DFT results

YNbN2 (P63/mmc, No. 194), biaxial ε∥ = +1.5%, (0001) plane by r²SCAN (remark: without LO-TO splitting) → highest-frequency Γ mode without LO–TO splitting 663 cm^-1
AuIrSe2 (R-3m, No. 166) by GGA-PBEsol (remark: without LO-TO splitting) → highest-frequency Γ mode without LO–TO splitting 280 cm^-1
NbRuSi2 (P4/nmm, No. 129) by GGA-PBEsol (remark: without LO-TO splitting) → highest-frequency Γ mode without LO–TO splitting 378 cm^-1
CaReF6 (R-3, No. 148), biaxial ε∥ = +1%, (11-20) plane by HSE (remark: without LO-TO splitting) → highest-frequency Γ mode without LO–TO splitting 667 cm^-1
Ti4ZrN4 (I4/m, No. 87) by GGA-PBEsol (remark: without LO-TO splitting) → highest-frequency Γ mode without LO–TO splitting 582 cm^-1
NbPtAl2 (P4/mmm, No. 123), [001] axis strained uniaxially by +0.75% by HISS (remark: without LO-TO splitting) → highest-frequency Γ mode without LO–TO splitting 350 cm^-1
RbK2ReO4 (I-4) by r²SCAN (remark: without LO-TO splitting) → highest-frequency Γ mode without LO–TO splitting 862 cm^-1
B19 VPt (Pmma, No. 51), +4.5% [001] uniaxial strain, lateral dimensions fixed by MEAM (force field) (remark: without LO-TO splitting) → highest-frequency Γ mode without LO–TO splitting 277 cm^-1
tetragonal iron disilicide, [001] axis strained uniaxially by -1% by vdW-DF3-opt1 (remark: without LO-TO splitting) → highest-frequency Γ mode without LO–TO splitting 565 cm^-1
Mg4HfGeO8 (F-43m, No. 216) by r²SCAN (remark: without LO-TO splitting) → highest-frequency Γ mode without LO–TO splitting 826 cm^-1
MgZn5S6 (Pmm2) by PET-OMAD-S+D3(BJ) (machine-learned potential) (remark: without LO-TO splitting) → highest-frequency Γ mode without LO–TO splitting 387 cm^-1
Cu2MnSiSe4 (I-42m), +0.8% biaxial strain in the (001) plane by r²SCAN (remark: without LO-TO splitting) → highest-frequency Γ mode without LO–TO splitting 396 cm^-1